First-principles data

## bare Ru(0001) versus methylated amorphous SiO2 (a model of SiOCH), with 2.8 Si-CH3 and 1.4 OH per nm², initial uptake of tricarbonyl(1,3-cyclohexadiene)ruthenium after the inhibitor acetylacetone (enol) (100 Pa; a full layer wherever it stays), precursor at 10 Pa
transition-state theory on optB88-vdW//r2SCAN+rVV10 (no better than guessing on published processes) results
remark: r2SCAN+rVV10 missed its lab check on sticking probabilities; first steps on ideal surfaces, not a film's selectivity; one patch of a glass that a learned potential made; the limits are for a further step that takes 1 s or no time; the slab may have a lower form; this approach missed its lab check on selectivity; uptake on Ru(0001) is rough
lower limit of log10 of the uptake rate on Ru(0001) over that on SiOCH (150 °C): -0.5
lower limit of log10 of the uptake rate on Ru(0001) over that on SiOCH (250 °C): -0.3
lower limit of log10 of the uptake rate on Ru(0001) over that on SiOCH (350 °C): -0.2
upper limit of log10 of the uptake rate on Ru(0001) over that on SiOCH (150 °C): 1.1
upper limit of log10 of the uptake rate on Ru(0001) over that on SiOCH (250 °C): 1.6
upper limit of log10 of the uptake rate on Ru(0001) over that on SiOCH (350 °C): 1.2